Simulation summary

Crystal, Space group, Case, Method, Computed bandgap [eV], experiment
h-BN, P63/mmc, -, GW (G₀W₀@PBEsol), 5.09, "band gap = 6.4 eV (hexagonal, approximate)"
monoclinic Zr₂TiGeO₈, Cm, +1% biaxial strain in the (100) plane, PBE0, 5.43, -
tetragonal C₅SnN₈, I4̄, at 9 GPa, DFT (PBE), 1.18, -
rhombohedral Ga₂PAs, R3m, R3m order with 12% unlike pairs, HSE06 hybrid DFT, 1.65, "GaP0.5As0.5 (alloy, F-43m): band gap = 2.05 eV"
Cu4InGa3O8, P-3m1, -1% biaxial strain in the (10-10) plane, DFT (PBEsol), 0.65, -
monoclinic Ag₂In, Cm, -, r2SCAN meta-GGA, 0.00, -
NaLiP2Se4, Cm, on the lattice of NaLiAs2Se4, HSE06@PBE, 0.55, -
PbH2GeO4, I-42d, at 6 GPa, HSE06@PBE, 5.16, -
GeSi2, C2/m, -, DFT-LDA, 0.47, -
orthorhombic HfSnO₄, Cmmm, -, GW (G₀W₀@LDA), 4.22, -
CdInAlO4, Imma, -, DFT (PBE), 1.39, -
tetragonal Sc₃GaN₄, P4/mmm, -, DFT (PBE), 0.23, -
Mn2FePt9, P4/mmm, -, DFT (PBE), 0.00, -
trigonal AlBN₂, P3m1, "-3% uniaxial strain along [11-20], other dimensions held", RPBE, 3.95, -
monoclinic Sr₂HfZrN₄, C2/m, -, GLLB-SC, 1.72, -
monoclinic rubidium molybdate, C2/m, -, DFT (PBE), 4.35, -